Q: What does SevenNet-l3i5 (machine-learned potential) give for Zr2Ni2Sn (Cmmm) (+1.5% biaxial strain in the (010) plane, other dimensions held)?
A: The lowest optical phonon frequency at Γ (imaginary shown as negative) is 57.87 1/cm.

Task: estimate the HSE06 hybrid DFT result for Ru2LaSi2B (P4/mmm).
Answer: lowest optical phonon frequency at Γ (imaginary shown as negative) 121.6 1/cm

Task: estimate the HSE06 hybrid DFT result for MgZnS2 (I-42d) (+3% uniaxial strain along [110], other dimensions held).
Answer: lowest optical phonon frequency at Γ (imaginary shown as negative) 105.2 1/cm

Task: estimate the SevenNet-l3i5+D3(BJ) (machine-learned potential) result for lithium hexafluoroniobate (LiNbF6) (Fm-3m).
Answer: lowest optical phonon frequency at Γ (imaginary shown as negative) -32.39 1/cm

Task: estimate the DFT-LDA result for IrZrSb (F-43m).
Answer: lowest optical phonon frequency at Γ (imaginary shown as negative) 181.7 1/cm

Q: What does DFT (PBEsol) give for ordered ZnSe0.5Te0.5 (P3m1) (2 GPa)?
A: The lowest optical phonon frequency at Γ (imaginary shown as negative) is 26.84 1/cm.

Task: estimate the rVV10 result for ZrTiTe4 (C2/m) (at 3 GPa).
Answer: lowest optical phonon frequency at Γ (imaginary shown as negative) 71.68 1/cm

Q: What does DFT (PBEsol) give for InPdPtSc (F-43m) (under biaxial strain of -2.4% in the (111) plane)?
A: The lowest optical phonon frequency at Γ (imaginary shown as negative) is 78.98 1/cm.

Task: estimate the MACE-MPA-0 (machine-learned potential) result for Al4CuRu3 (Pmmm).
Answer: lowest optical phonon frequency at Γ (imaginary shown as negative) 109.6 1/cm

Q: What does PET-MAD-S 1.6 (machine-learned potential) give for lithium aluminum telluride (LiAlTe2) (P-3m1)?
A: The lowest optical phonon frequency at Γ (imaginary shown as negative) is 91.46 1/cm.

Task: estimate the DFT (PBEsol) result for Ga2In3P3As2 (Imm2) (+2% equibiaxial strain in (001), other strain components zero).
Answer: lowest optical phonon frequency at Γ (imaginary shown as negative) 49.78 1/cm

Q: What does HSE06 hybrid DFT give for Ni4YSi (Cmmm)?
A: The lowest optical phonon frequency at Γ (imaginary shown as negative) is 103.7 1/cm.